Q: What does r²SCAN+D3(BJ)-ATM give for CrB-type yttrium monosilicide (space group Cmcm)?
A: The density of states within about 0.2 eV of the Fermi level is 0.476 states/eV per atom and the mean Fermi velocity is 4.648 10⁵ m/s.

Task: estimate the DFT-r2SCAN result for a Sr<sub>3</sub>InAlSi<sub>2</sub>(010) slab (space group Imm2) (7.2 Å thick) (remark: doubtful).
Answer: density of states within about 0.2 eV of the Fermi level 0.564 states/eV per atom

Q: What does HISS give for Pt5Au (space group P4/mmm)?
A: The density of states within about 0.2 eV of the Fermi level is 0.884 states/eV per atom.

Task: estimate the WC result for Ra<sub>2</sub>Sn (space group Fm-3m).
Answer: density of states within about 0.2 eV of the Fermi level 0.437 states/eV per atom and mean Fermi velocity 1.913 10⁵ m/s

Task: estimate the rMS-RPBEl result for a V<sub>2</sub>Ir<sub>3</sub>Al(110) slab (space group P4/mmm) (7.9 Å thick).
Answer: density of states within about 0.2 eV of the Fermi level 0.997 states/eV per atom

Q: What does DFT-PBEsol give for a Sc<sub>4</sub>Ir<sub>2</sub>Si(11-20) slab (space group R-3m) (11.3 Å thick)?
A: The density of states within about 0.2 eV of the Fermi level is 0.651 states/eV per atom.

Task: estimate the DFT-r2SCAN result for a TiW<sub>4</sub>(100) slab (space group I4/m) (10.6 Å thick).
Answer: density of states within about 0.2 eV of the Fermi level 0.699 states/eV per atom

Q: What does DFT-r2SCAN give for the (11-20) surface of GdCd2 (space group P6/mmm) (9.8 Å film)?
A: The density of states within about 0.2 eV of the Fermi level is 0.759 states/eV per atom, the spin polarisation near the Fermi level is 15.20 % and the largest spin moment on one atom is 7.646 μB.

Q: What does BEEF-vdW give for TiTa<sub>2</sub>W<sub>2</sub>Mo<sub>4</sub> (space group C2/m)?
A: The density of states within about 0.2 eV of the Fermi level is 0.563 states/eV per atom.

Task: estimate the r²SCAN+SOC result for a Rh<sub>2</sub>NiAl<sub>3</sub>(110) slab (space group P4/mmm) (8.4 Å thick).
Answer: density of states within about 0.2 eV of the Fermi level 0.403 states/eV per atom

Q: What does DFT-r2SCAN give for a Cr<sub>3</sub>Al<sub>4</sub>(100) slab (space group I4/mmm) (4.5 Å thick) (remark: doubtful)?
A: The density of states within about 0.2 eV of the Fermi level is 0.432 states/eV per atom, the spin polarisation near the Fermi level is 3.71 % and the largest spin moment on one atom is 3.885 μB.

Task: estimate the HISS result for a Co<sub>2</sub>Pt(110) slab (space group I4/mmm) (7.4 Å thick).
Answer: density of states within about 0.2 eV of the Fermi level 0.267 states/eV per atom, spin polarisation near the Fermi level -27.10 % and largest spin moment on one atom 2.372 μB

Q: What does DFT-r2SCAN give for an YGe<sub>3</sub>(110) slab (space group Cmcm) (7.8 Å thick)?
A: The density of states within about 0.2 eV of the Fermi level is 0.527 states/eV per atom.

Q: What does r²SCAN+SOC give for the (110) surface of Co2AlSi (space group P4/mmm) (3.8 Å film)?
A: The density of states within about 0.2 eV of the Fermi level is 0.360 states/eV per atom, the largest spin moment on one atom is 1.091 μB and the largest orbital moment on one atom, in size is 0.049 μB.

Task: estimate the DFT-PBEsol result for the (100) surface of FeCuO (space group P4/nmm) (11.3 Å film) (remark: not the ground state).
Answer: density of states within about 0.2 eV of the Fermi level 0.519 states/eV per atom, spin polarisation near the Fermi level -39.94 % and largest spin moment on one atom 3.302 μB

Q: What does DFT-r2SCAN give for a HfCuGe<sub>2</sub>(101) slab (space group P4/nmm) (3.5 Å thick)?
A: The density of states within about 0.2 eV of the Fermi level is 0.511 states/eV per atom.